Simulation summary

intermetallic ZrAuGa, (11-20) thin film, ca. 9 Å thick by r2SCAN -> mean density of states in a window of roughly ±0.2 eV centred on E<sub>F</sub> 0.778 states/eV per atom